First-principles data

## PTaO4 in Cmmm
r²SCAN results
volume: 9.5 Å³/atom

## B2NP in R3m, neutral missing P atom (v_P), 52-site supercell
mBJ results
computed widest gap near the Fermi level: 1.767 eV
computed gap between filled and empty levels: 1.767 eV

## Ru in Fm-3m, (110) surface, 9.4 Å film
GGA-PBE results
density of states within about 0.2 eV of the Fermi level: 1.409 states/eV per atom

## GeBi2Se4 in R3m
rev-vdW-DF2 results
volume: 27.3 Å³/atom